Simulation summary

When In(Si) in Ni3Si in Pm-3m (element-rich limits at μ_i = μ_i(pure element) or where a vacancy formation energy reaches zero, other compounds neglected) is calculated with PBEsol on r2SCAN geometries (remark: not checked against measurements), the In impurity formation energy in the Ni-rich limit, referenced to bulk In is 0.08 eV and the In impurity formation energy in the Si-rich limit, referenced to bulk In is 2.20 eV.
When an In atom (bonded to 6 O at 2.09 to 2.27 Å) in amorphous In-Ga oxide (In:Ga = 2:1) (defect-free, quenched sample 4) is calculated with HSE06 on r2SCAN geometries (remark: such values missed their lab check, which had only other elements; a learned potential made the glass), the indium-115 quadrupolar coupling C_Q is 225 MHz.
We ran PBEsol on HSE06 geometries on the (Sn(Ga) + Li(Ga)) complex in beta-Ga2O3 (charge 0, spin 1/2, on the Ga site with 6 O at a mean 2.00 Å and the Ga site with 6 O at a mean 2.00 Å, about C1 symmetry, nucleus: Ga with 4 O at 1.80 to 1.88 Å, 3.31 Å from the atom with the most spin) and found that its nuclear quadrupole coupling constant (NQCC) of gallium-69 is 18.9 MHz and its site spin magnetisation (Voronoi-cell integration) is -0.002 electrons.
We ran RPBE//rev-vdW-DF2 on the bond-breaking step H2O2* → OOH* + H* on oxygen-precovered rhodium (111), 11.9 O nm⁻² (periodic surface cell of 1.01 square nanometres) (remark: not checked against measurements; the layer rearranges into a higher form than its reference, and a lower one may exist; an adsorbed state may be short-lived) and found that its ΔE of reaction with adsorbates at infinite separation is 1.11 eV.
We ran RPBE ΔSCF on r2SCAN+rVV10 geometries on a Co atom (in C5H5Co; bonded to 5 C, and to 4 Al of the surface) of the adsorbed product of the step Co(C5H5)(CO)* → Co(C5H5)* + CO* (earlier: CoCp(CO)2 dissociates at its bond to CO) on clean (111) surface of aluminum (0.91 nm⁻² coverage) (remark: not checked against measurements; the product may have lower forms; less sure for a transition metal in a compound) and found that its core-level Co 2p3/2 binding-energy shift (relative to Co bonded to 7 C in gaseous CoCp(CO)2, after adding the adsorbate-free surface's work function) is -3.82 eV.
We ran RPBE on BeO in P63mc (wurtzite structure, in shear on (0001) along [1-100], other stresses relaxed) (remark: the same calculation in r2SCAN missed its lab check) and found that its ideal shear strength (ISS) taken as the first peak in true stress is 25.1 GPa.
We ran DD-r2SCAN on the (Pt(Si) + Bi(Si)) complex in Si (total magnetic moment 1 μB for q = 0 and 0 μB for q = -1, metastable configuration at q = -1) (remark: the spin is unsure) and found that its configuration coordinate displacement ΔQ for the 0/-1 transition is 1.38 amu^½ Å and its max. atomic displacement, 0/-1 is 0.07 Å.
We ran DFT (r2SCAN) on a near-interface H-decorated C_Si defect in the polar-face SiO2/4H-SiC stack (depth 1.4 Å in the 4H-SiC, SiO2 on C-face (000-1), interface 2) (remark: one site in one model; a metastable level in HSE06; includes a wider rearrangement of the stack; its depth differs with its charge; the same calculation in HSE06 missed its lab check) and found that its position of the +3/+2 charge transition level relative to the valence-band maximum of 4H-SiC is 0.76 eV.
When Bi on Ti's site in amorphous Ti38B25N37 (mean over sites) is calculated with DFT (r2SCAN) (remark: not checked against measurements; a learned potential made the glass; other atoms move most in some hops; some hops end in hardly any well; sites were chosen for an easy hop of the host's atom), the energy barrier for hopping into an adjacent Ti vacancy is 0.49 eV.
We ran DFT (r2SCAN) on the (Ta(Zr) + Si(Zr)) complex in monoclinic ZrO2 in P21/c (most stable geometry for each charge state) (remark: not checked against measurements) and found that its trace of the relaxation volume tensor for q = -1, E_F at the VBM is 5.5 Å^3, its relaxation volume of the defect with charge -1, electron chemical potential at the CBM is 5.4 Å^3, its dE_f/dε_∥ ((001) biaxial strain, tension positive, charge state -1, E_F = E_VBM) is 50 meV/% and its formation energy strain slope, uniaxial tension ∥ [100], q = -1, E_F − E_VBM = 0 is -113 meV/%.
We ran hybrid DFT (HSE06) on Na(Al) in AlN (net magnetization 1 μB (q = -1), 0 μB (q = -2)) (remark: such values missed their lab check) and found that its PL band width W(0 K) for electron capture by the -1 state is 0.58 eV.
We ran DFT (r2SCAN) on an ordered alloy with S on 1 of 8 As sites in GaAs in F-43m (modeled as electrically neutral Ga8As7S in a F-43m cell) (remark: good to about 1 Å³) and found that its ΔV per S atom vs. the undoped host is 2.3 Å^3.
When a C atom (bonded to 3 H and N; one of 8 alike) of intact adsorbed Zr(NMe2)4 on fluorinated (-111) surface of monoclinic HfO2 with 18.3 F atoms per nm² (0.76 nm⁻² coverage) is calculated with HSE06 ΔSCF on r2SCAN+rVV10 geometries (remark: not checked against measurements; the surface is metastable, as it has a lower form; a bond of the surface opens), the shift in C 1s binding energy from C bonded to 3 H and N in gas-phase Zr(NMe2)4 (mean over 8 atoms) is 1.40 eV.
When the reaction Ir(MeCp)(cod)* → Ir(cyclo[C(CH2)CHCHCHCH])(cod)* + H* on Ir(111) precovered with 5.6 NH per nm² (1.61 nm² cell, cod: 1,5-cyclooctadiene) is calculated with harmonic transition-state theory on r2SCAN+rVV10//rev-vdW-DF2 (remark: the same calculation in rev-vdW-DF2 missed its lab check on clean surfaces' barriers; the layer has a lower arrangement that the search missed; the barrier may be too high, as the path starts above the reactants' lowest state; the search may have missed a lower arrangement of the layer; any barrier to entering the layer is left out; may be too fast, as any rise to the separated fragments isn't counted), the log10 of the reactive sticking probability at 300 °C, assuming no blocking by the layer is -2.8.
When a single Nb-for-Cu substitution in the uppermost atomic plane of Cu(110) is calculated with r2SCAN+rVV10 on rescaled rev-vdW-DF2 geometries (remark: the same calculation in rev-vdW-DF2 missed its lab check on pure metals), the Nb-for-Cu substitution energy vs. solid niobium and copper is 1.88 eV and the energy change on moving the impurity to this site from an equivalent site 3.7 Å below the surface is 0.57 eV.
When the reaction Cu* + Cl* + HCOOH(g) → Cu vacancy + Cu(HCOO)(g) + HCl(g) at a top Cu atom (originally bonded to 3 Cl) on CuCl(110) slab (in-plane supercell area: 1.60 nm2) is calculated with rev-vdW-DF2//r2SCAN+rVV10 (remark: r2SCAN+rVV10 missed its lab check on which materials etch; the whole slab distorted, so it may not be the real surface), the overall ΔE per removed atom is 3.26 eV.